Simulation summary

Crystal & Space group & Case & Theory & Remark & Result \\
\hline
monoclinic HfO2 & #14 & vacancy–La defect pair (VO–LaHf), q = -1, 3-fold coordinated O site, host O–Hf bond lengths 2.04–2.14 Å & DFT (r2SCAN) & the vacancy's electrons may be shared out unevenly & net Bader charge of one oxygen atom located 3.0 Å from the centre of the defect -1.32 e; net Bader charge of one oxygen atom located 3.1 Å from the centre of the defect -1.32 e; mean Bader charge on 3 O atoms at 3.3 Å from the defect centre -1.36 e; net Bader charge of one oxygen atom located 3.4 Å from the centre of the defect -1.37 e; net Bader charge of one oxygen atom located 3.9 Å from the centre of the defect -1.36 e; net Bader charge of one hafnium atom located 4.0 Å from the centre of the defect 2.64 e \\
HfZrO4 & Pc & Sr on Hf's site next to Ti on Hf's site, polar orthorhombic phase, Hf and Zr in alternate (001) planes, charge -2, atom: O with 1 Ti at 1.79 Å, 1 Zr at 2.20 Å and 1 Sr at 2.45 Å, 1.8 Å from the defect & DFT (r2SCAN) & - & net Bader charge on O in the ground state -1.19 e; change in O Bader charge relative to the perfect crystal 0.13 e \\
A-La2O3 & - & vacancy–Hf defect pair (VLa–HfLa), charge -2, on the O site with 4 La at 2.37 to 2.45 Å, atom: O with 1 Hf at 2.09 Å and 3 La at 2.48 to 2.72 Å, 2.1 Å from the defect & DFT (r2SCAN) & - & net Bader charge on O in the ground state -1.39 e; change in O Bader charge relative to the perfect crystal 0.05 e \\
corundum (Al2O3) & - & Zn–Hf defect pair (ZnAl–HfAl), charge 0, atom: O with 2 Al at 1.84 Å, 1 Hf at 2.05 Å and 1 Zn at 2.31 Å, 2.0 Å from the defect & DFT (r2SCAN) & - & net Bader charge on O in the ground state -1.53 e; change in O Bader charge relative to the perfect crystal 0.15 e \\